First-principles data

| crystal | space group | case | method | calculated band-gap energy [eV] |
|---|---|---|---|---|
| BeZnSnGeP₄ | I4̄ | [001]–[110] shear strain: +0.75% | DFT (PBEsol) | 1.0 |
| ordered Cs₀.₅Rb₀.₅Br | P3̄m1 | - | DFT (PBEsol) | 4.2 |